Computed values

Formula  Symmetry  Case  Method  Remark  Result
gas-phase ion-pair formation e⁻ + NiCl2(tmeda) → NiCl2⁻ + tmeda⁺ + e⁻  -  tmeda: tetramethylethylenediamine  ωB97M-V//ωB97X-D3(BJ)  not checked against measurements; far from the other functionals  0 K thermochemical threshold energy 6.63 eV
Ga-Zn-O in the amorphous phase (Ga:Zn at. ratio 1:5)  -  Ga atom (bonded to 5 O; to 4 O without the defect; 3.81 Å from the defect) at an O vacancy (charge +2; the missing O was bonded to 1 Ga and 2 Zn; nearest metals Zn at 1.8 Å, Zn at 1.8 Å, Ga at 2.9 Å, Zn at 3.1 Å and Zn at 3.5 Å)  LAK on r2SCAN geometries  such values missed their lab check; a learned potential made the glass; the sign means little, as η is near 1  ⁷¹Ga quadrupolar coupling constant C_Q 11.8 MHz
cubic Y₂O₃  #206  N–N defect pair (N_{O}–N_{O}), charge -1, spin 1/2, about C2 symmetry, nucleus: O with 4 Y at 2.25 to 2.37 Å, 2.97 Å from the atom with the most spin, mean of 2 alike  r2SCAN on HSE06 geometries  this charge is never the stable one  ¹⁷O nuclear quadrupole coupling e²Qq/h -0.74 MHz; N↑ − N↓ in the atom's Voronoi cell 0.008 electrons
Si3N4 on the polar faces of Al0.25Ga0.75N  -  Al atom (bonded to 3 N at 1.86 to 1.90 Å and 1 Se at 2.38 Å; bonded to the added Se; 1.0 Å into the Al0.25Ga0.75N from the interface at the metal face (0001) of Al0.25Ga0.75N) at an N dangling bond (backed by two Si and one Al) with Se in place of the N (charge +2; 1.4 Å into the amorphous Si3N4 from the interface at the metal face (0001) of Al0.25Ga0.75N) in a stack  r2SCAN ΔSCF on HSE06 geometries  atoms' shifts narrowly missed their lab check; one small model of the interface; includes a wider rearrangement of the stack; its carriers may lie in a trap of the stack's own; a bond of the stack has broken; the frozen core made Al's shifts 12% off in test molecules  Al 2p XPS peak shift towards higher binding energy from the mean peak position inside defect-free Al₀.₂₅Ga₀.₇₅N 0.76 eV
zinc oxide ZnO  -  Re on the Zn site (Re_{Zn}), charge +3, spin 1, about C3v symmetry, nucleus: Zn with 4 O at 1.95 to 2.09 Å, 3.46 Å from the atom with the most spin, mean of 3 alike  DD-PBE0 on HSE06 geometries  -  quadrupole coupling constant of ⁶⁷Zn 16.9 MHz; N↑ − N↓ in the atom's Voronoi cell 0.007 electrons
HCOOH on acac-precovered Ru(101̄5) (1.8 acac/nm²)  -  1.69 nm² cell, acac: acetylacetonate  rev-vdW-DF2  -  net atoms-in-molecules (AIM) charge of the adsorbate -0.41 e; Δφ on adsorption 0.32 eV; maximum harmonic vibrational wavenumber of the adsorbate 3370 cm⁻¹
the reaction CH3OH* → CH3O* + H* on Rh(111) precovered with 3.0 PF3 per nm²  -  1.01 nm² cell  r2SCAN+rVV10//rev-vdW-DF2  the same calculation in rev-vdW-DF2 missed its lab check on clean surfaces' barriers; the slab's lower magnetic state isn't used  forward activation barrier from the adsorbed reactant 0.95 eV; Ea of the reverse step, with the products adsorbed apart as the reference 1.16 eV; ΔEa,app (covered − clean), with gas-phase reference states -0.03 eV
SiH₃SiH₂SiH₂* on Si-terminated NiSi₂(111) precovered by CH₂CHCH₂* at 5.2 nm⁻²  -  1.15 nm² cell  RPBE//rev-vdW-DF2  the same calculation in rev-vdW-DF2 missed its lab check on clean surfaces; the surface itself rearranges; an adsorbed state may be short-lived; the layer has a lower arrangement that the search missed; the search may have missed a lower arrangement of the layer  ΔE_ads relative to the clean surface (positive = weaker adsorption) 1.50 eV
interstitial O at the interfaces of SiO₂ on both polar surfaces of Al₀.₂₅Ga₀.₇₅N  -  0.4 Å into the amorphous SiO2 from interface 2, the N face, (000-1), of Al0.25Ga0.75N against SiO2, bonded to 1 N + 1 Si at charge +1, bonded to 1 Al + 1 Ga + 1 Si at charge -2  TASK  one site in one model; includes a wider rearrangement of the stack; the same calculation in HSE06 missed its lab check  Et − Ev (+1/0), Al₀.₂₅Ga₀.₇₅N 1.25 eV
α-quartz GeO₂  #152  Mg on the Ge site (Mg_{Ge}), net spin 0 μB at charge 0 and 1 μB at charge -1, in a metastable form at charge 0  r²SCAN  it has rearranged away from the named sites; this method missed its lab check  (-1/0) acceptor level above the valence band 0.84 eV; (-1/0) acceptor level below the conduction band 3.38 eV
reaction MoH2Cp2* + O* → MoH2(Cp)* + cyclo[CH(O)CHCHCHCH]* on Mo(110) precovered with 11.4 O per nm²  -  1.75 nm² cell  optB88-vdW//rev-vdW-DF2  the same calculation in rev-vdW-DF2 missed its lab check on clean surfaces' barriers; an adsorbate's ring lies on the surface, and has nearly left its metal; the layer rearranges into a lower form than its reference; the layer has a lower arrangement that the search missed; the barrier may be far too high, as the path may not begin at the reactant's lowest pose; the barrier may be too low, as DFT didn't follow the whole path; DFT didn't follow the whole path  activation barrier from reactants adsorbed at infinite separation 1.92 eV
Ga-Zn-O in the amorphous phase (Ga:Zn at. ratio 1:1)  -  O atom (bonded to 1 Ga and 2 Zn; 3.14 Å from the defect) at interstitial H (charge +1; as a hydroxyl; nearest metals Zn at 2.4 Å, Zn at 2.4 Å, Zn at 2.6 Å, Ga at 2.7 Å and Zn at 2.7 Å)  r²SCAN  not checked against measurements; a learned potential made the glass; includes a lasting rearrangement of the glass; without the cell's charged background, about 0.2 eV higher per unit of positive charge; with the core hole its sign may differ  O 1s binding energy shift without final-state effects, relative to the O average in the defect-free film -0.61 eV; O 1s BE shift (initial state only, same atom, defective minus pristine) 0.03 eV
gaseous Ta(NEt)Br3  -  name: tribromo(ethylimido)tantalum  CCSD(T)//ωB97X-D3(BJ)  not checked against measurements  IE_v 9.76 eV; IE_ad 9.28 eV; vertical electron affinity EA_v 0.92 eV; AEA 1.34 eV; anion vertical electron detachment energy (VEDE) 1.72 eV
Zr substituting for Ni at the Σ5 (210)[001] symmetric tilt grain boundary in CsCl-type NiAl  -  one Zr atom per 0.37 nm² of boundary, pulled along its normal at 0 K with the lateral lattice held, 88-site bicrystal 5.7 Å across at its narrowest with boundaries 14 Å apart, strain counted from the clean bicrystal's length, tension positive  r²SCAN  not fully relaxed; a rearranged structure's, as it has already given way in part  stress along the loading direction at 18% strain 8.2 GPa; stress along the loading direction at 21% strain 8.2 GPa; stress along the loading direction at 30% strain 8.0 GPa
amorphous In-Ga-Zn oxide (In:Ga:Zn = 3:2:1)  -  Ga atom (bonded to 5 O; 3.10 Å from the defect) at an O vacancy holding two H (charge 0; as two H on metals; the missing O was bonded to 1 In, 1 Ga and 1 Zn; nearest metals Ga at 1.8 Å, Zn at 1.9 Å, In at 2.2 Å, Ga at 3.2 Å and Ga at 3.5 Å)  LAK on r2SCAN geometries  such values missed their lab check; a learned potential made the glass; the sign means little, as η is near 1  ⁷¹Ga quadrupolar coupling constant C_Q 25.0 MHz
gaseous PH(NH2)  -  name: amidohydridophosphorus  binary-encounter-Bethe (BEB) theory on Hartree-Fock orbitals with an ωB97M-V threshold  this method missed its lab check; a structure keeps a stray imaginary mode  peak value of the total electron ionisation cross-section Q_ion 6.79 Å²
a free-standing (011) film of 8 cation layers cut from polar orthorhombic (Pca21) Hf0.5Zr0.5O2  -  polar axis c, Hf and Zr in alternate planes, bare  r2SCAN+rVV10  not checked against measurements; it may have no barrier to the lower form; only metastable  average Bader charge on the cations of cation plane 1, counting from the surface with positive polarization charge 2.58 e; average Bader charge on the cations of cation plane 2, counting from the surface with positive polarization charge 2.66 e; average Bader charge on the cations of cation plane 3, counting from the surface with positive polarization charge 2.66 e; average Bader charge on the cations of cation plane 4, counting from the surface with positive polarization charge 2.66 e; average Bader charge on the cations of cation plane 5, counting from the surface with positive polarization charge 2.66 e; average Bader charge on the cations of cation plane 6, counting from the surface with positive polarization charge 2.67 e
tetragonal iridium oxide IrO₂  #136  La on the Ir site (La_{Ir})  r²SCAN  -  La Bader charge 2.17 e; local magnetic moment on La 0 μ_B; V_rel 15.5 Å3; shortest La-O interatomic distance 2.18 Å
4H-SiC  #186  Sc–Mg defect pair (Sc_{Si}–Mg_{Si}), 4H polytype, charge -1, spin 1, on the hexagonal site of Si and the quasi-cubic site of Si, about C1 symmetry, nucleus: Mg with 4 C at 2.06 to 2.14 Å, part of the defect, 2.09 Å from the atom with the most spin  r2SCAN on HSE06 geometries  the ground state is unsure; the isotropic part lacks core polarization  isotropic HFCC of magnesium-25 4.10 MHz; anisotropic ²⁵Mg hyperfine coupling constant b (A∥ = a + 2b) -1.49 MHz
metal-insulator-metal stack (amorphous SiO₂, TiN(001) electrodes, O excess of 1.7 atoms/nm²)  -  Ti atom (bonded to 5 N at 2.11 to 2.16 Å and 1 Si at 2.78 Å; 1.9 Å from the defect's centre; in the electrode's outer plane) at an O vacancy (1.9 Å into the amorphous SiO2 from the electrode's outer plane) in a stack  LAK ΔSCF on r2SCAN geometries  atoms' shifts narrowly missed their lab check; one small model of the interface  Fermi-level-referenced Ti 2p3/2 binding energy (calibrated with one measured line) 455.33 eV; ΔEB(Ti 2p) relative to the electrode-interior average without the defect 0.36 eV
amorphous oxide with a metal composition of In:Ga:Zn = 5:1:6  -  H atom (neighbours Zn at 1.66 Å (which has 3 O), In at 1.86 Å (5 O), Zn at 2.08 Å (3 O); nearest O at 2.43 and 2.50 Å) at an O vacancy holding two H (charge 0; as two H on metals; the missing O was bonded to 4 Zn; nearest metals Zn at 1.9 Å, Zn at 1.9 Å, Zn at 1.9 Å, Zn at 2.2 Å and Ga at 3.5 Å)  r²SCAN  such values missed their lab check, which had only other elements; a learned potential made the glass  quadrupolar coupling C_Q(²H) 0.073 MHz; electric-field-gradient (EFG) asymmetry η 0.24
GaAs(100)-(2×2), ending in As-S pairs  -  recoil ejection of S from the surface, kick along the outward normal to the S atom, which has 2 S-Ga and 1 S-As bonds to the surface and lies 0.35 Å below the highest atom, 1.28 nm² cell at 0 K  PBEsol on r2SCAN geometries  not checked against measurements  energy cost of removing a neutral sulfur atom with all atomic positions fixed 6.23 eV
hexagonal Ti₃SiC₂  #194  Re diffusion via vacancies, on Si's site, paired with a vacancy of Si  PBEsol on r2SCAN geometries  not checked against measurements; activation energies built on it missed their lab check  migration energy in the (001) plane 0.86 eV; highest saddle-point energy for solute jumps, relative to the most stable solute–vacancy pair 0.86 eV
Si  -  Mn–Au defect pair (Mnᵢ–Au_{Si}), net spin 4 μB at charge 0 and 5 μB at charge -1  DD-r2SCAN  such values missed their lab check  relaxation energy in charge state 0, from the equilibrium geometry of charge state -1 0.09 eV; HR factor, q = 0, starting at the q = -1 geometry 4.5; effective phonon frequency ħΩ for charge state 0 in the 0/-1 configuration coordinate diagram 20 meV; relaxation energy in charge state -1, from the equilibrium geometry of charge state 0 0.08 eV; HR factor, q = -1, starting at the q = 0 geometry 4.4; effective phonon frequency ħΩ for charge state -1 in the 0/-1 configuration coordinate diagram 19 meV